Formula	Case	Method	Remark	Mean initial-state chemical shift in O 1s binding energy with respect to the same sites in the defect-free host [eV]
amorphous InGaZnO4 of low density (5.53 g/cm³)	11 non-hydroxyl O atoms (those within 4 Å of the defect) at interstitial H (charge +1; as a hydroxyl; nearest metals Ga at 2.3 Å, Zn at 2.6 Å, Zn at 2.7 Å, Ga at 2.9 Å and In at 3.1 Å)	DFT (r2SCAN)	not checked against measurements; a learned potential made the glass; without the cell's charged background, about 0.2 eV higher per unit of positive charge	0.19